Simulation summary

We ran PBEsol on Ti2SiGe [Cmmm] and found that its ΔHf is -0.58 eV/atom.
As measured, TaSi2 (P6222) has a formation enthalpy of -119.2 kJ/mol, or -0.4118 eV/atom (hexagonal). We ran r2SCAN+rVV10 on C40 TaSi2 [P6222] (remark: doubtful: it includes the strain energy of another functional's geometry) and found that its ΔHf is -0.47 eV/atom.
When Ti₂PtPdSi₂ [#31] is calculated with r²SCAN, the ΔHf is -0.98 eV/atom.
When HfZrCN [#31] is calculated with MACE-MPA-0 (machine-learned potential), the ΔHf is -1.32 eV/atom.
We ran PBEsol on NbV₂As [#40] and found that its ΔHf is -0.43 eV/atom.
We ran PET-OMat-S (machine-learned potential) on a 2D form of calcium dichloride (CaCl₂) [#166] (1 layer) (remark: doubtful: it includes the strain energy of another functional's geometry) and found that its ΔHf is -2.57 eV/atom.
We ran LDA on GaAlNAs [#156] (remark: doubtful: it includes the strain energy of another functional's geometry) and found that its ΔHf is -0.45 eV/atom.
We ran PBEsol on ThCo2Sn2 [P4/nmm] and found that its ΔHf is -0.37 eV/atom.
When CdMg₂Zn₂Te₅ [#6] is calculated with PBE+D3 (remark: doubtful: it includes the strain energy of another functional's geometry), the ΔHf is -0.57 eV/atom.
We ran r2SCAN+rVV10 on CoRu [#63] (remark: doubtful: it includes the strain energy of another functional's geometry) and found that its ΔHf is 0.29 eV/atom.
When In₅GaP₆ [#6] is calculated with LDA, the ΔHf is -0.24 eV/atom.
When a 2D form of CdI2-type iron diiodide (1 layer) is calculated with MACE-MPA-0 (machine-learned potential) (remark: not the ground state; doubtful: it includes the strain energy of another functional's geometry), the ΔHf is -0.20 eV/atom.
When Cd₃STe₂ [#119] is calculated with PBE, the ΔHf is -0.48 eV/atom.
When a 2D form of epsilon-gallium monoselenide (1 layer) is calculated with r2SCAN+D3(BJ) (remark: doubtful: it includes the strain energy of another functional's geometry), the ΔHf is -0.64 eV/atom.
We ran PBE on Ga3AlSb4 [Cm] (remark: doubtful: it includes the strain energy of another functional's geometry) and found that its ΔHf is -0.16 eV/atom.
We ran PET-OMat-S (machine-learned potential) on CdZnSSe [#156] and found that its ΔHf is -0.68 eV/atom.
We ran PBEsol on a 2D form of Sb₂TaNbS₈ (remark: doubtful: it includes the strain energy of another functional's geometry) and found that its ΔHf is -0.62 eV/atom.
We ran PBEsol on Nb₃W₂C₂N₃ [#156] (remark: doubtful: it includes the strain energy of another functional's geometry) and found that its ΔHf is -0.83 eV/atom.
When a 2D form of NbW₃S₈ [#8] (1 layer) is calculated with PBE+D3(BJ), the ΔHf is -0.89 eV/atom.
We ran MACE-MPA-0 (machine-learned potential) on ZrTaIr2Si2 [Pmn21] and found that its ΔHf is -0.99 eV/atom.
When Sr₄Hf₃ZrO₁₂ [#83] is calculated with PBE (remark: doubtful: it includes the strain energy of another functional's geometry), the ΔHf is -3.40 eV/atom.
When ordered InAs₀.₇₅Sb₀.₂₅ [#121] is calculated with PBEsol, the ΔHf is -0.16 eV/atom.
When MgPbO₂ [#99] is calculated with PBE (remark: doubtful: it includes the strain energy of another functional's geometry), the ΔHf is -1.61 eV/atom.
When CoCuGe₂ [#31] is calculated with r²SCAN, the ΔHf is 0.05 eV/atom.
When Ga4PAs3 [Cm] is calculated with PET-OMAD-S+D3(BJ) (machine-learned potential), the ΔHf is -0.29 eV/atom.
When InGa₃P₂Sb₂ [#8] is calculated with SevenNet-0 (machine-learned potential), the ΔHf is -0.20 eV/atom.
When a 2D form of HfSnSeS₃ is calculated with PBE, the ΔHf is -0.89 eV/atom.
When Mg₂H₄MoWO₁₀ [#1] is calculated with PBEsol, the ΔHf is -1.99 eV/atom.
When ZrMoN₂ [#187] is calculated with PBE, the ΔHf is -0.86 eV/atom.
When TeCrO₆ [#6] is calculated with PBE (remark: doubtful: it includes the strain energy of another functional's geometry), the ΔHf is -0.80 eV/atom.
When NaTl-type LiZn is calculated with PBE, the ΔHf is -0.22 eV/atom.
When LaCuSbO [#129] is calculated with PW91 (remark: doubtful: it relaxed to a cell whose proportions differ from the given one's by over 8%), the ΔHf is -1.66 eV/atom.